First-principles data

crystal; space group; method; lowest q = 0 optical phonon frequency ν_opt (minus sign if imaginary) [cm^-1]
CrPd4Au3; I4/mmm; PET-OMat-S (machine-learned potential); 76.84